Computed values

trigonal RuCo2Si6 [P-3m1, trigonal] | PBE (remark: doubtful: it includes the strain energy of another functional's geometry) | formation energy per atom: -0.38 eV atom⁻¹
InGa3P4 [R3m], -1.5% biaxial strain in the (0001) plane | PBEsol | frequency of the lowest Γ-point optical mode (negative values denote imaginary frequencies): 50.84 cm⁻¹
monoclinic Ge2COS [Cc, monoclinic], -1.5% biaxial strain in the (001) plane | PBEsol | conduction-band effective mass: 0.37 m0
LiInCo2O4 [C2/m], on the lattice of LiAgCo2O4 | PBEsol | electronic density of states near the Fermi level (within about 0.2 eV): 0.472 states/eV per atom | spin polarisation in the vicinity of the Fermi level: -99.92 % | largest on-site spin moment: 2.512 μ_B